Simulation summary

| Compound | Symmetry | System | Method | Result |
|---|---|---|---|---|
| Hf5Si3 | P6_3/mcm, no. 193 | Sc_Hf center (15-fold site), 3.33% Sc doping | r2SCAN | mean density of states in a window of roughly ±0.4 eV centred on E_F 0.447 states/eV per atom |
| Mg2ZnHgSe4 | Cm | - | HSE06 | effective mass of electrons 0.15 m₀ |